Calculated properties

diffusion of the pair of substitutional Sb and a vacancy on Si sites along the (114)[1-10] symmetric tilt grain boundary in C11b MoSi2 by r2SCAN meta-GGA (remark: not checked against measurements) → E_segr vs the same defect in bulk MoSi2 (<0 = bound) -3.20 eV
diffusion of the pair of substitutional Ti and a vacancy on Si sites along the coincidence interface of tetragonal MoSi2(110) with Ti-terminated TiN(111), matched at 4:9 surface cells, rotated by 0.1°, TiN strained by 0.9% and 0.6% by r2SCAN meta-GGA (remark: this method missed its lab check; an idealized interface) → E_segr vs the same defect in bulk MoSi2 (<0 = bound) -0.85 eV